First-principles data

formula, system, method, remark, result
H3PO4-promoted aqueous Ge-Ge hydrolysis in germanium modeled as the GeH(GeH3)2-GeH3 cluster, "with 3 extra water molecules treated explicitly, 1 mol L⁻¹ etchant, direct pathway involving no adduct", ωB97M-V/C-PCM//B3LYP-D4, "this method missed its lab check; no saddle was found, so a constrained structure stands in for it", free energy of activation for step 1 (Ge-Ge bond rupture with Ge-O bond formation) relative to the separate reactants at 25 °C 207.4 kJ/mol
attack of OH⁻ in water that breaks the Si-Si bond of Si(OSiH3)(SiH3)2-SiH3 (a model cluster for native-oxide-covered silicon), "plus 3 explicit H2O, etchant conc. 1 M, proceeding associatively", PBE0-D3(BJ)/SMD//B3LYP-D4, this method missed its lab check, Gibbs free energy difference ΔG at 25 °C of transition state 1 (Si-O formation accompanied by H transfer) with respect to the sum of the isolated reactants 36.2 kJ/mol; free energy of the second transition state (Si–Si bond breaking) with respect to the isolated reactants at 25 °C 32.5 kJ/mol
"Si–O bond scission in Si(GeH3)3-OH, a molecular model of SiGe, via acidic hydrolysis with H3O⁺ in water", "plus 3 explicit H2O, etchant conc. 1 M, proceeding associatively", ωB97M-V/C-PCM//B3LYP-D4, "this method missed its lab check; in ωB97M-V/SMD it lies below a neighboring minimum, so is no barrier from that side; probably too high, as the hydronium must stay beside the bond", Gibbs free energy difference ΔG at 25 °C of transition state 1 (Si-O formation accompanied by H transfer) with respect to the sum of the isolated reactants 73.1 kJ/mol; free energy of the second transition state (Si–O bond breaking and hydrogen transfer) with respect to the isolated reactants at 25 °C 70.8 kJ/mol
cleavage of the Ge–Ge bond in the Ge cluster model GeH2(GeH3)-GeH3 by aqueous OH⁻, "1 extra explicit H2O, 1 M etchant, direct path, no adduct", PBE0-D3(BJ)/SMD//B3LYP-D4, "this method missed its lab check; no saddle was found, so a constrained structure stands in for it; with so few waters the separated reactants lie too high, so the etchant seems too reactive", free energy of activation for step 1 (Ge-Ge bond rupture with Ge-O bond formation) relative to the separate reactants at 25 °C 69.9 kJ/mol
the aqueous cleavage of the Ge-N bond of GeF3-NH2 (a cluster model of the oxidised surface of a nitride of Ge) by HCl, "3 further explicit waters, etchant at 1 mol/L, its parts already together, associative path", DLPNO-CCSD(T)/CBS//B3LYP-D4 plus ωB97M-V/SMD solvation, "this method missed its lab check; no saddle was found, so a constrained structure stands in for it", "ΔG‡(TS1) vs. separated reactants (Ge–Cl formation, 25 °C) 31.2 kJ/mol"
Si–N bond cleavage by F⁻ in the silicon nitride cluster model SiF3-N(SiH3)2 in aqueous solution, "plus 2 explicit H2O, etchant conc. 1 M, proceeding associatively", ωB97M-V/SMD//B3LYP-D4, "this method missed its lab check; no saddle was found, so a constrained structure stands in for it", "ΔG‡(TS1) vs. separated reactants (Si–F formation, 25 °C) 30.7 kJ/mol"
reaction of the OH⁻ anion with Ga(OH)2(H2O)–AsH2 (model compound for GaAs) that cleaves the Ga–As linkage in water, "no additional explicit waters, 1 M etchant, hydrolysis path", ωB97M-V/SMD//B3LYP-D4, "this method missed its lab check; includes the metal's uptake of water; the metal may hold too few waters; with so few waters the separated reactants lie too high, so the etchant seems too reactive", "Gibbs free energy change from the isolated reactants to the first transition state, where the gallium–oxygen bond forms and the gallium–arsenic bond breaks, at 25 °C 1.8 kJ/mol"
the aqueous cleavage of the Ge-Ge bond of Ge(GeH3)3-GeH3 (a cluster model of germanium) by F⁻ with NH4⁺, "3 further explicit waters, etchant at 1 mol/L, its parts already together, direct path with no adduct", ωB97M-V/C-PCM//B3LYP-D4, "this method missed its lab check; no saddle was found, so a constrained structure stands in for it", free energy of activation for step 1 (Ge-Ge bond rupture with Ge-F bond formation) relative to the separate reactants at 25 °C 154.7 kJ/mol
"H3PO4-induced cleavage of the In-O bond in the In(OH)2(H2O)-OGa(OH)2(H2O) cluster model of an In, Ga, Zn or Sn oxide (e.g. IGZO or ITO), in aqueous solution", "3 added explicit waters, c(etchant) = 1 mol/L, via initial addition of the new group to the metal", PBE0-D3(BJ)/SMD//B3LYP-D4, "this method missed its lab check; includes the metal's uptake of water; the metal may hold too few waters; forms with a further bridge, which can be much lower, were left out", "ΔG‡(TS1) vs. separated reactants (In–O formation, 25 °C) -43.3 kJ/mol; ΔG of the intermediate vs. separated reactants (bond intact, new ligand other than H2O on the metal, 25 °C) -97.4 kJ/mol; G_rel(TS2) at 25 °C (In–O bond rupture, isolated reactants = 0) -52.8 kJ/mol; Gibbs free energy of the product complex relative to the separated reactants at 25 °C -89.6 kJ/mol"
aqueous oxidation of the Si-H bond of SiH2(NH2)-H (a cluster model of hydrogen-rich nitride or polysilazane) by peracetic acid, "3 additional explicit water molecules, 1 M etchant, stepwise oxidation", r2SCAN-D4/SMD//B3LYP-D4, "this method missed its lab check; no saddle was found, so a constrained structure stands in for it", "ΔG‡(TS1) vs. separated reactants (Si–O formation, 25 °C) 31.4 kJ/mol"
"aq. H2O2 oxidation of GeH2(SiH3)-SiH3 (Ge-Si bond, SiGe cluster model)", "2 additional explicit water molecules, 1 M etchant, stepwise oxidation", r2SCAN-D4/SMD//B3LYP-D4, "this method missed its lab check; in ωB97M-V/SMD it lies below a neighboring minimum, so is no barrier from that side", free energy of TS1 with respect to the isolated reactants at 25 °C (Si–O formation with 2 H transfers) 102.8 kJ/mol
NH3-assisted hydrolysis of the Ge–Si bond in the SiGe cluster model GeH(OH)2-SiH3 in aqueous solution, "plus 3 explicit H2O, etchant conc. 1 M, proceeding associatively", ωB97M-V/SMD//B3LYP-D4, "this method missed its lab check; in ωB97M-V/SMD it lies below a neighboring minimum, so is no barrier from that side", Gibbs free energy difference ΔG at 25 °C of transition state 1 (Ge-O formation accompanied by H transfer) with respect to the sum of the isolated reactants 49.5 kJ/mol
aqueous-phase Ge–H bond breaking by the NH2O⁻ ion in GeH(GeH3)2-H (a molecular model of germanium), "plus 3 explicit H2O, etchant conc. 1 M, proceeding associatively", PBE0-D3(BJ)/SMD//B3LYP-D4, "this method missed its lab check; no saddle was found, so a constrained structure stands in for it", "ΔG‡(TS1) vs. separated reactants (Ge–O formation, 25 °C) 68.8 kJ/mol"
"Sn-O bond cleavage of the Sn(OH)3-OZn(OH)(H2O)2 cluster for an oxide of In, Ga, Zn or Sn such as IGZO or ITO, by HF in aqueous solution", "3 added explicit waters, c(etchant) = 1 mol/L, via initial addition of the new group to the metal", ωB97M-V/SMD//B3LYP-D4, "this method missed its lab check; includes the metal's uptake of water; the metal may hold too few waters; forms with a further bridge, which can be much lower, were left out", "ΔG‡(TS1) vs. separated reactants (Sn–F formation, 25 °C) -84.1 kJ/mol; ΔG of the intermediate vs. separated reactants (bond intact, new ligand other than H2O on the metal, 25 °C) -136.7 kJ/mol; G_rel(TS2) at 25 °C (Sn–O bond rupture, isolated reactants = 0) -74.8 kJ/mol; Gibbs free energy of the product complex relative to the separated reactants at 25 °C -114.3 kJ/mol"
"W–O bond-breaking reaction in the etching of WO3 by aqueous HF2⁻ with NH4⁺, modeled by the WO2(OH)-OWO2OH cluster", "reactants plus 3 explicit H2O, preformed etchant complex conc. 1 M, incoming group attaches to the metal first", PBE0-D3(BJ)/SMD//B3LYP-D4, "this method missed its lab check; in ωB97M-V/SMD it lies below a neighboring minimum, so is no barrier from that side; includes the metal's uptake of water; the metal may hold too few waters; forms with a further bridge, which can be much lower, were left out", Gibbs free energy difference ΔG at 25 °C of transition state 1 (W-F formation accompanied by H transfer) with respect to the sum of the isolated reactants -22.0 kJ/mol
"the aqueous oxidation of the Si-Ge bond of Si(OH)-Ge at a corner of a ten-atom cage cut from silicon and capped with H, as on a (111) face, with Si elsewhere (a cluster model of SiGe) by H2O2", "3 further explicit waters, etchant at 1 mol/L, multistep oxidation", ωB97M-V/SMD//B3LYP-D4, "this method missed its lab check; in ωB97M-V/SMD it lies below a neighboring minimum, so is no barrier from that side", Gibbs free energy difference ΔG at 25 °C of transition state 1 (Si-O formation accompanied by H transfer) with respect to the sum of the isolated reactants 71.5 kJ/mol